DFT results

4H-silicon carbide, oxygen–magnesium complex (O<sub>i</sub>–Mg<sub>Si</sub>), 4H polytype, charge -1, spin 1/2, on the quasi-cubic site of Si, about Cs symmetry, nucleus: C with 4 Si at 1.86 to 1.90 Å, 2.83 Å from the atom with the most spin, mean of 2 alike / HSE06 hybrid DFT / A<sub>iso</sub>(¹³C): 20.8 MHz / axial component b of the carbon-13 hyperfine tensor (A∥ = a + 2b): 3.94 MHz / net unpaired spin inside the atomic Voronoi polyhedron: 0.036 electrons / local s-channel spin population (PAW-sphere projection): 0.004 electrons / net p-electron spin within the atom's projector augmented-wave sphere: 0.019 electrons
cubic carbon in Fd-3m, boron–boron complex (B<sub>C</sub>–B<sub>C</sub>), charge -1, spin 1/2, about D3d symmetry, nucleus: C with 4 C at 1.54 Å, 4.95 Å from the atom with the most spin, mean of 6 alike / r²SCAN on HSE06 geometries (remark: in a test radical the isotropic part was over 25% off the all-electron value) / A<sub>iso</sub>(¹³C): 2.20 MHz / axial component b of the carbon-13 hyperfine tensor (A∥ = a + 2b): 0.62 MHz